Task: estimate the DFT-r2SCAN result for Bi2MgIrO6 [P21/c].
Answer: 6s-projected electron count per Bi site in the occupied bands 1.8, band center ε_6s − EF of occupied Bi states -9.60 eV, 6p-projected electron count per Bi site in the occupied bands 1.3, band center ε_6p − EF of occupied Bi states -4.93 eV, 5d-projected electron count per Ir site in the occupied bands 6.7 and band center ε_5d − EF of occupied Ir states -3.54 eV

Task: estimate the DFT-r2SCAN result for Hf₄AuZn [P4/mmm, No. 123].
Answer: unscreened Drude plasma frequency ħω_p 3.43 eV, smallest eigenvalue of the unscreened plasma frequency tensor 2.79 eV, lowest plasmon excitation energy 15.73 eV, solar energy absorption of an opaque layer 45 %, fraction of daylight transmitted by a 10-nm-thick film 22 % and spectral width of the hyperbolic regime 0.00 eV

Task: estimate the DFT-r2SCAN result for Ba₂CaPt₄Zn₃ [P4̄m2, No. 115].
Answer: volume per atom 22.1 Å3/atom

Q: What does r2SCAN+rVV10 give for La₄SbTeSe₂ [Imma, No. 74]?
A: The ρλ figure of merit along the worst transport axis is 31.7 ×10⁻¹⁶ Ω m².

Q: What does r2SCAN+rVV10 give for C₁₄H₂₄AuKN₂O₆S₂ [P1̄, No. 2]?
A: The elastic modulus c24 is 2.4 GPa, the elastic modulus c25 is -0.4 GPa, the elastic modulus c26 is 2.1 GPa, the elastic modulus c34 is 1.4 GPa, the elastic modulus c35 is -1.8 GPa and the elastic modulus c36 is -1.0 GPa.

Q: What does DFT-r2SCAN give for CuMnS2 [Pmma]?
A: The ρλ figure of merit along the worst transport axis is 43.1 ×10⁻¹⁶ Ω m² and the current spin polarization is 95 %.

Q: What does DFT-r2SCAN give for Ca₈Ir₂Sn [C2, No. 5]?
A: The elastic modulus c44 is 19.4 GPa, the elastic modulus c55 is 14.7 GPa, the elastic modulus c66 is 8.0 GPa, the elastic modulus c15 is 8.3 GPa, the elastic modulus c25 is 3.7 GPa and the elastic modulus c35 is -0.4 GPa.

Task: estimate the DFT-r2SCAN result for NbCrIr₂ [P4/mmm, No. 123].
Answer: DOS(EF) (with SOC) 0.42 per eV per atom and spin-orbit-corrected cohesive energy E_coh 6.12 eV per atom